Pt9Li2Ag [P-3m1] by GGA-PBEsol -> density of states within about 0.4 eV of the Fermi level 0.686 states/eV per atom, energy of mixing from Pt3Ag and Pt3Li in the Pm-3m structure 9.760 meV/atom
Mg4Pt5Al (1 1 0) [P4/mmm], thickness t = 8.3 Å by HSE -> computed band gap 0.0 eV
LaZnAl [C2/m], (110) surface, 11.8 Å film by r²SCAN -> density of states within about 0.2 eV of the Fermi level 0.589 states/eV per atom
MgV2O4 [I4_1/amd], Sb_V, 1 in every 8 substituted by r²SCAN -> largest spin moment on one atom 1.912 μB
ScAgP2Se6 [P-31c], 2D form, 4-layer stack by HSE06+D3 (remark: doubtful: the cell may not be fully relaxed) -> ionization potential 6.4 eV
HfMn2Ga5 [C2/m], Ta_Hf, 1 in every 4 substituted by HSE -> density of states within about 0.4 eV of the Fermi level 0.272 states/eV per atom, spin polarisation near the Fermi level -8.42 %, net spin moment of the cell 26.75 μB, largest spin moment on one atom 3.687 μB
In2TiF6 [C2/m] by GGA-PBEsol -> lowest optical phonon at the zone centre (negative if imaginary) 32.30 cm⁻¹
CuB2C8N8, 2D form by LDA -> electron affinity 8.1 eV